Simulation summary

Co$_{0.492}$Al$_{0.508}$ (Fm$\bar{3}$m), random alloy
functional: r2SCAN
remark: The cell didn't keep the structure that is given, since it was strained by 26%, so its values are those of a distorted form
ΔE$_{f}$: -0.20 eV atom⁻¹

Cd$_{0.1}$Mg$_{0.9}$CN$_{2}$ (R$\bar{3}$m), random alloy
functional: r2SCAN
ΔE$_{f}$: -0.68 eV atom⁻¹

ScAl$_{3}$N$_{4}$ (Cm)
functional: r2SCAN
ΔE$_{f}$: -1.61 eV atom⁻¹

Sc$_{0.75}$Zr$_{0.25}$Ni$_{2}$Sn (Fm$\bar{3}$m), random alloy
functional: r2SCAN
ΔE$_{f}$: -0.52 eV atom⁻¹

Sc$_{2}$Te (Pnma)
functional: r2SCAN
ΔE$_{f}$: -0.92 eV atom⁻¹

Sc$_{0.5}$Ca$_{0.5}$Si (Cmcm), random alloy
functional: r2SCAN
ΔE$_{f}$: -0.65 eV atom⁻¹

CuSc$_{0.733}$Ga$_{0.267}$O$_{2}$ (R$\bar{3}$m), random alloy
functional: r2SCAN
ΔE$_{f}$: -2.28 eV atom⁻¹

SrFeB (P4/nmm)
functional: r2SCAN+rVV10
ΔE$_{f}$: -0.08 eV atom⁻¹

m = 8 monophosphate tungsten bronze W$_{4}$O$_{10}$(PO$_{4}$)
functional: r2SCAN
ΔE$_{f}$: -2.34 eV atom⁻¹

Ni0.75Cu0.25Nb2O6 (Pbcn), random alloy
functional: r2SCAN+U
ΔE$_{f}$: -2.61 eV atom⁻¹

La2Mo2O9 (P1)
functional: r2SCAN
ΔE$_{f}$: -2.88 eV atom⁻¹

InSb3S6 (Cmc21)
functional: r2SCAN+rVV10
ΔE$_{f}$: -0.33 eV atom⁻¹